Q: What does hybrid DFT (HSE06) give for monoclinic Mg2SiGeN4 (Pc, monoclinic) (remark: doubtful: it includes the strain energy of another functional's geometry)?
A: The energy of mixing ΔE_mix (reference states: MgGeN2 and MgSiN2, both in space group Pna21) is 2.393 meV/atom.